DFT results

gaseous TeH(NiPr2)⁻, doublet, in loosely held pieces, anion of: (diisopropylamido)hydridotellurium by ωB97X-D3(BJ) => Hirshfeld charge on Te -0.74 e, Hirshfeld atomic spin population of tellurium 0.00